{"formula": "Pb8Sn2S5Se5", "sg": "P-1", "case": "neutral S-on-Se antisite (site 1 of 3), 40-atom cell, from the pure elements", "xc": "rev-vdW-DF2", "remark": "doubtful: it includes the strain energy of another functional's geometry", "formation energy E_f [eV]": -0.30}
{"formula": "PbN3Br", "sg": "Pnma", "case": "C substituting for N (site 3 of 3), 1 in 24", "xc": "DFT-PBEsol", "substitution energy E_sub [eV]": 2.70}
{"formula": "Ru4Ir", "sg": "R-3m", "xc": "r²SCAN+SOC", "calculated VBM–CBM gap [eV]": 0.00}
{"formula": "potassium chromium disulfide", "sg": "P-3m1", "case": "(11-20) surface plane, film thickness 5.4 Å", "xc": "HSEsol", "CBM depth below vacuum [eV]": 2.91}
{"formula": "TaV2W3", "sg": "P4/mmm", "xc": "SevenNet-l3i5 (machine-learned potential)", "heat of formation [eV per atom]": -0.16}
{"formula": "Mg5ZrTa3", "sg": "Imm2", "xc": "DFT-r2SCAN", "DOS near EF (about ±0.4 eV) [states/eV per atom]": 0.539, "G_Hill [GPa]": 50.80, "E_Hill [GPa]": 124.3, "energy relative to the composition-weighted average of Mg5Zr4 and Mg5Ta4 in their I4/mmm forms [meV per atom]": 6.058, "Voigt-Reuss-Hill Poisson ratio ν_VRH": 0.224, "longitudinal wave velocity of the polycrystalline aggregate [km s⁻¹]": 4.585}
{"formula": "B3Si", "sg": "Imma", "case": "Rh incorporated on the Si sublattice (site 1 of 2), sublattice concentration 1/8", "xc": "DFT-HSE06", "substitution energy E_sub [eV]": 1.13}
{"formula": "L12 titanium trialuminide", "case": "(111) surface plane, film thickness 9.1 Å", "xc": "DFT-HSE06", "remark": "doubtful: it includes the strain energy of another functional's geometry", "surface energy σ [J/m²]": 1.03}
{"formula": "Mn2Fe4PdNi5", "sg": "P2/m", "case": "Co incorporated on the Mn sublattice, sublattice concentration 1/4", "xc": "DFT-HSE06", "remark": "doubtful: it includes the strain energy of another functional's geometry", "substitution energy E_sub [eV]": -1.01}
{"formula": "Ca5Mg4Al", "sg": "P4/mmm", "case": "neutral Al vacancy, 40-atom cell, from the pure elements", "xc": "DFT (LDA)", "remark": "doubtful: it includes the strain energy of another functional's geometry", "formation energy E_f [eV]": 0.80}
{"formula": "ScHfRuIr", "sg": "Imm2", "xc": "DFT-r2SCAN", "Debye characteristic temperature from elastic data [K]": 360.1}
{"formula": "NaCl-type radium oxide", "xc": "N12-SX", "calculated VBM–CBM gap [eV]": 3.19}
{"formula": "Ba2LuWO6", "sg": "Fm-3m", "xc": "DFT-PBEsol", "mean atomic volume [Å³/atom]": 14.2}
{"formula": "Fe11Si5", "sg": "Pm-3m", "case": "Ni incorporated on the Fe sublattice (next to 3 Fe and 5 Si), sublattice concentration 1/22", "xc": "MACE-MPA-0 (machine-learned potential)", "substitution energy E_sub [eV]": 0.00}
{"formula": "TbAl2Ge2", "sg": "P-3m1", "xc": "PBEsol+SOC", "net spin moment [Bohr magnetons per atom]": 1.14}
{"formula": "Ge4Si3", "sg": "I-4m2", "case": "neutral Ge-on-Si antisite (site 2 of 3), 70-atom cell", "xc": "DFT-r2SCAN", "average outward breathing displacement of the defect's nearest neighbours [Å]": 0.038, "maximum atomic displacement in the host lattice [Å]": 0.039}
{"formula": "Cu2MoSe4", "sg": "P-42m", "case": "sheet, 2 layers", "xc": "HSEsol", "CBM depth below vacuum [eV]": 4.28}
{"formula": "SrRu2Ge2", "sg": "I4/mmm", "case": "(101) surface plane, film thickness 4.0 Å", "xc": "WC", "DOS near EF (about ±0.2 eV) [states/eV per atom]": 0.916}
{"formula": "Fe2Co2PtNi", "sg": "P-3m1", "case": "(10-10) surface plane, film thickness 3.5 Å", "xc": "DFT-HSE06", "remark": "doubtful: it includes the strain energy of another functional's geometry", "surface energy σ [J/m²]": 2.09}
{"formula": "wurtz-stannite Cu2FeSiS4", "case": "Ge incorporated on the Si sublattice, sublattice concentration 1/4", "xc": "DFT-HSE06", "calculated maximum bandgap in the neighbourhood of the Fermi energy [eV]": 1.947, "calculated electronic gap between occupied and empty levels [eV]": 1.947, "net μ_spin per cell [μ_B]": 16, "largest on-site spin moment [μ_B]": 3.488}
{"formula": "Ca2ZnSn", "sg": "P4/mmm", "case": "neutral Ca interstitial, pure-element reservoirs, 32-atom supercell", "xc": "DFT-HSE06", "remark": "doubtful: it includes the strain energy of another functional's geometry", "formation energy E_f [eV]": 1.51}
{"formula": "SrZnC2N4", "sg": "P21/m", "case": "neutral vacancy on the Zn sublattice, pure-element reservoirs, 32-atom supercell", "xc": "DFT-PBEsol", "remark": "doubtful", "formation energy E_f [eV]": 4.47}
{"formula": "Ti2Mo3S10", "sg": "Cm", "xc": "r²SCAN+D3(BJ)", "heat of formation [eV per atom]": -1.18}
{"formula": "ordered Na0.75Li0.25I", "sg": "Cmmm", "case": "Cd incorporated on the Na sublattice (site 2 of 2), sublattice concentration 1/12", "xc": "DFT-HSE06", "calculated maximum bandgap in the neighbourhood of the Fermi energy [eV]": 2.436, "calculated electronic gap between occupied and empty levels [eV]": 0.708, "net μ_spin per cell [μ_B]": 1, "largest on-site spin moment [μ_B]": 0.501}